Computed values

Task: estimate the PBEsol result for AuCd [R-3m].
Answer: energy of formation -0.10 eV per atom
As measured, AuCd (phase not stated) has a formation enthalpy of -9.28 kcal/mol (298.15 K).